{"formula": "Ge5Si3C6", "sg": "#1", "case": "Si_C^{×} (site 4 of 6), calculated in a cell of 28 atoms", "xc": "HSE", "density of states within about 0.4 eV of the Fermi energy [states/eV per atom]": 0.070}
{"formula": "V3GaN", "sg": "Cmcm", "case": "neutral V vacancy (site 1 of 2), 30-atom cell", "xc": "SOGGA", "density of states within about 0.4 eV of the Fermi energy [states/eV per atom]": 0.762}
{"formula": "BaCaCuAl", "sg": "R3m", "xc": "r²SCAN", "density of states within about 0.4 eV of the Fermi energy [states/eV per atom]": 0.849}
{"formula": "BaAu2GaGe", "sg": "I-4m2", "case": "In substituting for Ga, 20% In", "xc": "GGA-PBEsol", "density of states within about 0.4 eV of the Fermi energy [states/eV per atom]": 0.482}
{"formula": "NiCuAl3 intermetallic", "sg": "#156", "xc": "TPSS", "density of states within about 0.4 eV of the Fermi energy [states/eV per atom]": 0.206}
{"formula": "Ba2Mg6Ga3 intermetallic", "sg": "#157", "case": "Pb_Ga, 1 out of 9", "xc": "GGA-PBEsol", "density of states within about 0.4 eV of the Fermi energy [states/eV per atom]": 0.656}
{"formula": "γ-Nb5Si3", "case": "Hf_Nb (8-fold site), 5% Hf substitution", "xc": "HSE", "density of states within about 0.4 eV of the Fermi energy [states/eV per atom]": 0.542}
{"formula": "rock-salt TiC", "case": "As_Ti, 1 out of 16", "xc": "r²SCAN-L", "density of states within about 0.4 eV of the Fermi energy [states/eV per atom]": 0.214}